First-principles data

Sc3BrCl2I6 (space group Cm)
functional: vdW-DF3-opt2
mixing energy relative to ScBrI2 and ScClI2 in the Cm structure: 0.098 meV atom⁻¹